{"compound": "NiAs-type TiAs", "system": "applied [11-20]–[1-100] shear of +1.5%", "method": "r2SCAN", "DOS near EF (about ±0.2 eV) [states/eV per atom]": 0.754, "mean magnitude of the group velocity on the Fermi surface [10⁵ m/s]": 3.135, "free-carrier plasma energy averaged over all directions [eV]": 3.467, "orientationally averaged ρλ figure of merit [10⁻¹⁶ Ω m²]": 13.65, "energy difference ΔE with respect to the unstrained lattice [meV atom⁻¹]": 0.718, "τ [GPa]": 0.878}